Calculated properties

Calculations on BiSbO4 (bismuth antimonate) [I41/a, tetragonal] with DFT-LDA yield a hole mass (harmonic mean over directions) of 1.374 m_e. With TPSS, we obtain for LiLuPdSi [F-43m] a hole mass (harmonic mean over directions) of 0.225 m_e. Calculations on MgZnS2 (magnesium zinc sulfide) [P3m1, trigonal] (SL with (m, n) = (3, 3)) with BLYP+U yield a hole mass (harmonic mean over directions) of 0.605 m_e, a shear modulus (Hill average) of 25.84 GPa, a Young's modulus (Hill average) of 67.08 GPa, a Poisson's ratio (Hill average) of 0.298, a longitudinal speed of sound in a polycrystal of 5.637 km/s and a transverse speed of sound in a polycrystal of 3.025 km/s. Calculations on MgMnMo2O8 (magnesium manganese molybdenum oxide) [P-1, triclinic] (SL with (m, n) = (2, 2)) with SCAN+rVV10 (remark: not the ground state; doubtful) yield a hole mass (harmonic mean over directions) of 4.244 m_e. Calculations on SrNa2SeS [P3m1, trigonal] (SL with (m, n) = (3, 3)) with HSE06 hybrid DFT yield a hole mass (harmonic mean over directions) of 0.806 m_e. Calculations on Sr2GaNbO6 [Fm-3m] with r2SCAN+rVV10 yield a hole mass (harmonic mean over directions) of 1.215 m_e. With r2SCAN meta-GGA, we obtain for K6OSeS [P3m1] (1 + 1 superlattice) (remark: doubtful) a hole mass (harmonic mean over directions) of 1.830 m_e. Calculations on GaIn3Te2S2 [Pm, monoclinic] with r2SCAN meta-GGA yield a hole mass (harmonic mean over directions) of 0.645 m_e. Calculations on Ca2Mg2TaNbN6 [P1] (2 + 2 superlattice) with MS-B86bl yield a hole mass (harmonic mean over directions) of 0.583 m_e. With HSE06 hybrid DFT, we obtain for SrSbO2Br [P21/m] a hole mass (harmonic mean over directions) of 1.014 m_e. Calculations on CsPbP (cesium lead phosphide) [R3m, rhombohedral] with r2SCAN meta-GGA yield a hole mass (harmonic mean over directions) of 0.502 m_e. Calculations on FrCsPtH2 (francium cesium platinum hydride) [P4/nmm, tetragonal] (SL with (m, n) = (4, 4)) with GGA-PBEsol (remark: doubtful) yield a hole mass (harmonic mean over directions) of 1.101 m_e. Calculations on CsBiTe2 (cesium bismuth telluride) [R3m, rhombohedral] with rMS-RPBEl (remark: doubtful) yield a hole mass (harmonic mean over directions) of 1.715 m_e. Calculations on SnCs2GeI6 [R3m, rhombohedral] (SL with (m, n) = (2, 2)) with LAK yield a hole mass (harmonic mean over directions) of 0.026 m_e. Calculations on AuAgBa4O4F2 [C2/m, monoclinic] with GGA-PBEsol (remark: doubtful) yield a hole mass (harmonic mean over directions) of 5.637 m_e. With WC, we obtain for Al2Te3 (aluminium telluride) [I41md, tetragonal] a hole mass (harmonic mean over directions) of 0.431 m_e. With GFN1-xTB (tight binding), we obtain for B2AsP [P-4m2, tetragonal] (SL with (m, n) = (4, 4)) a hole mass (harmonic mean over directions) of 0.220 m_e. Calculations on Sn4Ca2Se3S3 [P2/c, monoclinic] (SL with (m, n) = (2, 2)) with r2SCAN meta-GGA yield a hole mass (harmonic mean over directions) of 0.190 m_e. Calculations on BaSrMg2P2H2 [P3m1] (1 + 1 superlattice) with HSE06 hybrid DFT yield a hole mass (harmonic mean over directions) of 0.559 m_e. With GGA-PBEsol, we obtain for InGaV2O8 (indium gallium vanadium oxide) [P2, monoclinic] (SL with (m, n) = (1, 1)) a hole mass (harmonic mean over directions) of 1.105 m_e. With GGA-PBEsol, we obtain for Zn4S2TeSe [I-4, tetragonal] (SL with (m, n) = (1, 1)) a hole mass (harmonic mean over directions) of 0.305 m_e. With GGA-PBEsol, we obtain for Rb2Pt3Se4 (rubidium platinum selenide) [Fmmm, orthorhombic] a hole mass (harmonic mean over directions) of 0.648 m_e and a highest zone-centre vibration of the computed cell of 237.7 cm⁻¹. With r2SCAN meta-GGA, we obtain for Zn2YLaAs2O2 [P21/m, monoclinic] (SL with (m, n) = (2, 2)) (remark: doubtful) a hole mass (harmonic mean over directions) of 0.358 m_e. With GGA-PBEsol, we obtain for RuPSe [P21/c, monoclinic] a hole mass (harmonic mean over directions) of 0.548 m_e. Calculations on La2SrBaN2O2 [R3m, rhombohedral] (SL with (m, n) = (1, 1)) with GGA-PBEsol yield a hole mass (harmonic mean over directions) of 1.496 m_e. Calculations on Ba2GaNbO6 [Fm-3m] with HSE06 hybrid DFT (remark: doubtful) yield a hole mass (harmonic mean over directions) of 1.304 m_e. With AM05, we obtain for SrCaO2 (strontium calcium oxide) [R-3m, rhombohedral] (SL with (m, n) = (1, 1)) a hole mass (harmonic mean over directions) of 0.837 m_e, a shear modulus (Hill average) of 67.59 GPa, a Young's modulus (Hill average) of 165.6 GPa, a Poisson's ratio (Hill average) of 0.225, a longitudinal speed of sound in a polycrystal of 6.645 km/s and a transverse speed of sound in a polycrystal of 3.959 km/s. With HSE06 hybrid DFT, we obtain for MgCdHg2Se4 (magnesium cadmium mercury selenide) [Pmm2, orthorhombic] a hole mass (harmonic mean over directions) of 0.234 m_e. Calculations on GaVO4 (gallium orthovanadate) [I-4, tetragonal] with LDA+U (remark: doubtful) yield a hole mass (harmonic mean over directions) of 3.835 m_e. With TASK, we obtain for ScLuH2Br4 [P-6m2, hexagonal] (SL with (m, n) = (1, 1)) a hole mass (harmonic mean over directions) of 1.786 m_e. With r2SCAN meta-GGA, we obtain for cubic potassium tantalum oxide (remark: doubtful) a hole mass (harmonic mean over directions) of 1.471 m_e. Calculations on wurtzite MgS [P63mc] with GGA-PBEsol yield a hole mass (harmonic mean over directions) of 0.679 m_e.